Calculated properties

We ran HSE06@PBE on a two-dimensional crystal of BiSbSe2Te and found that its ionisation energy is 5.9 eV.

We ran rev-vdW-DF2 on TaVO5 (P21/m) ((001) biaxial strain, ε = +1.2%) and found that its calculated smallest direct gap is 2.087 eV.

When Cu2MnSnS4 (I-4) is calculated with RPBE, the mean atomic volume is 22 Å^3/atom.

When tetragonal SrHfO3 (I4/mcm) ((001) biaxial strain, ε = +3%) is calculated with PBE, the out-of-plane strain normal to (001) is -1.345 %.

When CaTaO3 (Pm-3m) is calculated with SevenNet-l3i5 (machine-learned potential), the frequency of the lowest Γ-point optical mode (negative values denote imaginary frequencies) is -90.58 1/cm.

We ran PBE on MoAl2 (I41/amd) ((001) biaxial strain, ε = +1%) and found that its unit cell dimension a is 3.938 Å, its cell parameter along the c axis is 23.78 Å, its theoretical density is 5.400 g/cm³, its average nearest-neighbour interatomic distance is 2.644 Å, its smallest first-neighbour distance of molybdenum is 2.641 Å and its longest Mo–neighbour distance in the first coordination sphere is 3.086 Å.

We ran PW91 on GaAlAs2 (Cm) (uniaxial strain ∥ [100]: +1.6%) and found that its reciprocal of the direction-averaged inverse hole effective mass is 0.153 m₀.

We ran r2SCAN on CdSnSTe (R3m) and found that its density of electronic states g(E) within roughly 0.2 eV on either side of the Fermi level is 0.049 states/eV per atom.

When hcp Nb (P63/mmc) is calculated with PBEsol, the density of electronic states g(E) within roughly 0.2 eV on either side of the Fermi level is 1.349 states/eV per atom and the mean magnitude of the group velocity on the Fermi surface is 4.862 10⁵ m/s.

We ran PBE on Pd5Cu2 (C2/m) ([100], [010] shear strain component = +1.8%) and found that its average nearest-neighbour interatomic distance is 2.657 Å, its smallest first-neighbour distance of palladium is 2.629 Å and its longest Pd–neighbour distance in the first coordination sphere is 2.868 Å.

When WO2Te (P4/mmm) is calculated with PBE, the mean atomic volume is 20 Å^3/atom.

When Ba2RuPbO6 (P4/mmm) (uniaxial strain ∥ [100]: +1.2%) is calculated with PBE, the largest local spin magnetic moment μ_spin is 1.833 μB.